Simulation summary

When BeTe (F-43m) is calculated with r²SCAN, the calculated least direct gap is 4.04 eV. When it is measured, the smallest direct gap is 4.1 eV (zinc blende, 300 K, optical reflection).